Calculated properties

When MgO:Zn (rock salt, 4 Zn_Mg in 16 f.u.) (single SQS, relaxed to zero stress) is calculated with LDA (remark: not checked against measurements), the energy relative to 0.75 rock-salt MgO + 0.25 wurtzite ZnO is 45.3 meV per formula unit.